Computed values

formula	space group	theory	remark	result
Er2BiN2	I4/mmm	SevenNet-l3i5 (machine-learned potential)	-	C11 40.17 GPa; C12 226.6 GPa; C13 55.82 GPa; C33 121.6 GPa; C44 4.37 GPa
Ir2AlSi	No. 225	GGA-PBEsol	doubtful: the cell is unstable against strain in DFT	C11 116.4 GPa; C12 326.6 GPa; C44 87.24 GPa
BaTiF6	Fm-3m	PET-MAD-S 1.6 (machine-learned potential)	-	C11 105.4 GPa; C12 18.31 GPa; C44 -0.18 GPa
AgScGa	No. 194	PET-OMat-S (machine-learned potential)	-	C11 83.17 GPa; C12 106.2 GPa; C13 29.22 GPa; C33 177.3 GPa; C44 13.53 GPa
Cu2Pt3	No. 164	PET-OMAD-S (machine-learned potential)	-	C11 253.4 GPa; C12 218.8 GPa; C13 134.4 GPa; C33 345.1 GPa; C44 36.78 GPa
Hf2AuAg3	No. 99	PET-OMat-S (machine-learned potential)	doubtful: the cell is unstable against strain in DFT	C11 135.3 GPa; C12 137.2 GPa; C13 95.55 GPa; C33 205.0 GPa; C44 54.45 GPa
Pt2Fe7	No. 162	GGA-PBEsol	doubtful: the cell is unstable against strain in DFT	C11 234.4 GPa; C12 165.0 GPa; C13 197.0 GPa; C33 280.3 GPa; C44 -283.0 GPa
BaLaN	No. 129	HSE12s	doubtful: the cell is unstable against strain in DFT	C11 42.28 GPa; C12 64.13 GPa; C13 8.19 GPa; C33 18.24 GPa; C44 13.62 GPa